{"compound": "monoclinic Ca1 K2 Mn2 Te4", "space_group": "#8", "method": "r²SCAN", "mean distance from the K site to its 14 nearest neighbours [Å]": 3.974}